First-principles data

Q: What does PBEsol give for the (001) surface of Hf2N in Pnnm (8.0 Å film)?
A: The surface energy σ is 2.61 J m⁻².

Task: estimate the r²SCAN+rVV10 result for tetragonal ordered Ba$_{0.25}$Sr$_{0.5}$Ca$_{0.25}$MgCoGa$_2$ in I4/mmm, no. 139 (remark: doubtful: it includes the strain energy of another functional's geometry).
Answer: ΔH$_{mix}$ relative to BaSrMg$_2$Co$_2$Ga$_4$ (P4/mmm) and SrCaMg$_2$Co$_2$Ga$_4$ (P4/mmm) 1.867 meV per atom

Task: estimate the PBEsol result for $\mathrm{Cr_{Pt}}^{×}$ in orthorhombic intermetallic CrPt$_2$ in Fmmm, no. 69 (36-atom supercell) (remark: doubtful: it relaxed to a cell whose proportions differ from the given one's by over 8%).
Answer: electronic density of states near the Fermi level (within about 0.4 eV) 0.754 states/eV per atom, DOS spin polarization near E$_F$ -0.47 %, total magnetization of the cell 1.626 μ_B and maximum local spin moment 2.136 μ_B

Task: estimate the SCAN+rVV10 result for orthorhombic cadmium magnesium oxide CdMg$_2$O$_3$ in Cmc2$_1$, no. 36.
Answer: effective mass of electrons 0.32 m0

Task: estimate the PBEsol+D3(BJ) result for the (001) surface of LaAl3O6 in C2/c (8.2 Å film).
Answer: E$_{vac}$ − E$_{CBM}$ 2.62 eV

Task: estimate the rev-vdW-DF2 result for Hf substituting for Sc in ScRhCu4 in F-43m (1 in 4) (remark: doubtful: it includes the strain energy of another functional's geometry).
Answer: substitution energy 0.01 eV

Task: estimate the LDA result for the tetragonal calcium magnesium phosphide CaMgP(100) surface in I4/mmm, no. 139 (8.2 Å thick film).
Answer: E$_{vac}$ − E$_{VBM}$ 3.36 eV

Q: What does PBEsol give for a thin (100)-oriented layer of intermetallic CaPd$_2$InGa (slab thickness of about 9 Å, indexed in the ordered cell, Ga atoms nearest the surface replaced with Al)?
A: The average nearest-neighbor distance ⟨d$_{NN}$⟩ is 2.610 Å, the z$_{max}$ − z$_{min}$ of the atomic positions is 6.891 Å and the minimum distance d$_{min}$ from a substitution site to any atom in the rest of the slab is 2.430 Å.